Computed values

With HSE06, we obtain for Si substitutional at the Mo site of freestanding single-layer MoSi2N4 (remark: not checked against measurements) a formation energy when neutral (from diamond-structure Si and bcc Mo) of 4.36 eV.
Calculations on tin atom replacing selenium in a free-standing 2H-MoSe2 monolayer with HSE06 (remark: a lower bound, as the guest's own compounds aren't counted; not checked against measurements) yield an E_form (neutral, Mo-rich, α-Sn reservoir) of 1.62 eV and an E_form (neutral, Se-rich, α-Sn reservoir) of 2.78 eV.
Calculations on Ge on In's site beside a vacancy of Se in free-standing monolayer InSe with r²SCAN+rVV10 (remark: not checked against measurements) yield a formation energy when neutral (from diamond-structure Ge, solid In and solid Se) of 3.55 eV.
With HSE06, we obtain for Cl_Se in freestanding 1L WSe2 (2H phase, biaxial strain ε = +4%) (remark: depends on the cell's size; not checked against measurements) a formation energy for charge state q = 0, with μ_Se from solid Se and the other species referenced to Cl2 gas of 1.32 eV.
Calculations on W on Mo's site beside O on S's site in free-standing monolayer 2H-MoS2 with r²SCAN+rVV10 (remark: not checked against measurements) yield a formation energy when neutral (from bcc W, O2 gas, bcc Mo and α-S) of -1.20 eV.
Calculations on Si substitutional at the Ga site of freestanding single-layer GaS with HSE06 (remark: a lower bound, as the guest's own compounds aren't counted; not checked against measurements) yield an E_form of the neutral defect, Ga-rich, Si reference: diamond-structure bulk of 2.12 eV and an E_form of the neutral defect, S-rich, Si reference: diamond-structure bulk of 0.57 eV.
With rev-vdW-DF2, we obtain for W_S in freestanding 1L WS2 (2H phase, biaxial strain ε = +2%) (remark: not checked against measurements) a formation energy of the uncharged defect relative to body-centred cubic tungsten and alpha-sulfur of 6.80 eV, an E_form of the neutral defect, W-rich of 5.57 eV and an E_form of the neutral defect, S-rich of 9.25 eV.
Calculations on a single-atom Au adsorbate on free-standing penta-PdS2 monolayer with rev-vdW-DF2 (remark: not checked against measurements) yield a defect formation energy in the neutral charge state, with the Au chemical potential set by fcc Au of 2.13 eV.
With rev-vdW-DF2, we obtain for P at the Se site of monolayer PdSe2 in the pentagonal phase (free-standing) (remark: a lower bound, as the guest's own compounds aren't counted; not checked against measurements) a formation energy of the neutral defect under Se-rich conditions, with P from black P of 0.58 eV and a formation energy of the neutral defect under Pd-rich conditions, with P from black P of 0.39 eV.
With r²SCAN+rVV10, we obtain for tin atom replacing molybdenum in a free-standing 2H-MoTe2 monolayer (remark: not checked against measurements) a formation energy when neutral (from α-Sn and bcc Mo) of 3.09 eV.
Calculations on Fe on Pt's site in free-standing monolayer 1T-PtSe2 with HSE06 (remark: a hybrid suits the metal reservoir poorly; a lower bound, as the guest's own compounds aren't counted; not checked against measurements) yield an energy of formation when neutral, platinum-rich, taking iron from its bcc crystal of 0.98 eV and an energy of formation when neutral, selenium-rich, taking iron from its bcc crystal of -0.57 eV.
Calculations on Ga on Ge's site in free-standing monolayer GeSe (puckered) with rev-vdW-DF2 (remark: a lower bound, as the guest's own compounds aren't counted; not checked against measurements) yield a ΔHf(q = 0), Ge-rich, Ga referenced to its elemental solid of 0.10 eV and a ΔHf(q = 0), Se-rich, Ga referenced to its elemental solid of -0.20 eV.
Calculations on an adatom of Se on the Se face on free-standing monolayer MoSSe (Janus 2H) with r²SCAN+rVV10 (remark: not checked against measurements) yield a ΔHf (neutral, Δμ_Se = 0, bulk Se reference) of 1.33 eV.
Calculations on O_S(inner) in freestanding 1L TiS3 with r²SCAN+rVV10 (remark: a lower bound, as the guest's own compounds aren't counted; not checked against measurements) yield a ΔEf, neutral charge state, Ti-rich, O supplied by O2 gas of -3.06 eV and a ΔEf, neutral charge state, S-rich, O supplied by O2 gas of -1.57 eV.
With rev-vdW-DF2, we obtain for Sb on Sn's site in free-standing monolayer SnS (puckered) (remark: a lower bound, as the guest's own compounds aren't counted; not checked against measurements) a ΔHf(q = 0), Sn-rich, Sb referenced to its elemental solid of 1.42 eV and a ΔHf(q = 0), S-rich, Sb referenced to its elemental solid of 0.59 eV.
Calculations on Zn substitutional at the Ga site of freestanding single-layer GaTe with r²SCAN+rVV10 (remark: a lower bound, as the guest's own compounds aren't counted; not checked against measurements) yield an E_form (neutral, Ga-rich, hcp Zn reservoir) of 0.77 eV and an E_form (neutral, Te-rich, hcp Zn reservoir) of 0.06 eV.
With rev-vdW-DF2, we obtain for substitutional Mn on the Zr site in freestanding 1T-ZrS2 monolayer (remark: a lower bound, as the guest's own compounds aren't counted; not checked against measurements) an E_form (neutral, Zr-rich, α-Mn reservoir) of 3.74 eV and an E_form (neutral, S-rich, α-Mn reservoir) of -0.96 eV.
With HSE06, we obtain for a vacancy on an inner site of N in free-standing monolayer WSi2N4 (remark: not checked against measurements) a ΔHf(q = 0) vs N2 gas of 4.62 eV.
Calculations on Bi adatom on a freestanding 1T-phase SnS2 monolayer with r²SCAN+rVV10 (remark: depends on the cell's size; not checked against measurements) yield a ΔHf (neutral, Δμ_Bi = 0, bulk Bi reference) of 1.63 eV.
Calculations on freestanding monolayer h-BN with Bi substituted at the B site with rev-vdW-DF2 (remark: depends on the cell's size; not checked against measurements) yield an E_form of the neutral defect relative to elemental solid Bi and α-B of 5.27 eV.
Calculations on OH-substituted 1T-PtS2 single layer, OH on the S sublattice, free-standing with r²SCAN+rVV10 (remark: not checked against measurements) yield a formation energy when neutral (from O2 gas, H2 gas and α-S) of -0.54 eV.
Calculations on Si substitutional at the Ga site of freestanding single-layer GaSe with r²SCAN+rVV10 (remark: not checked against measurements) yield a formation energy when neutral (from diamond-structure Si and solid Ga) of 2.12 eV.
With r²SCAN+rVV10, we obtain for O on As's site in free-standing monolayer arsenene (buckled honeycomb) (remark: depends on the cell's size; not checked against measurements) a formation energy for charge state q = 0, with μ_As from solid As and the other species referenced to O2 gas of -0.34 eV and a formation energy when neutral (with As from the monolayer itself and the rest from the elements) of -0.25 eV.
Calculations on interstitial N inside the layer in free-standing monolayer ZrNCl (β) with r²SCAN+rVV10 (remark: not checked against measurements) yield a ΔHf(q = 0) vs N2 gas of 3.51 eV.